Computed values

According to DD-RSH-CAM, interstitial Ar in monoclinic ZrO2 (space group P21/c) (remark: the guest may have taken a host atom's site) has a distance from the Ar atom to its nearest neighbour, Zr (charge +4) of 2.50 Å.